First-principles data

Compound; Space group; System; Functional; Result
Ga₂In₆Se₅S₃; -; two-dimensional crystal; MACE-MPA-0 (machine-learned potential); energy of formation -0.55 eV per atom
Mo₂W₃Nb₂ (001); C2/m; 14.0 Å film; DFT-PBEsol; work function 4.10 eV
Mo₂WS₆; Cm; two-dimensional crystal, 1 layer; PET-MAD-S 1.6+D3(BJ) (machine-learned potential); cleavage energy 0.49 J/m²
BaI₂; P31m; -; HSEsol; "computed widest gap near the Fermi level 3.942 eV; computed gap between filled and empty levels 3.942 eV"